First-principles data

## Si dangling bond back-bonded to two O atoms and one Si atom near the SiO₂/Si₀.₇₅Ge₀.₂₅(110) interface (Si₀.₇₅Ge₀.₂₅ strained to Si), 1.4 Å into the amorphous SiO2 from interface 1, total charge -1, reaction: Si-H + H in a bond of the channel → bare Si + H2
HSE06 hybrid DFT results
remark: one path at one site in one model; the bonds that change differ from those named; the products have a lower arrangement; this method missed its lab check
energy of the final state relative to the neutral dangling bond alone, H2 in the gas and an electron at the conduction edge of Si0.75Ge0.25: 0.88 eV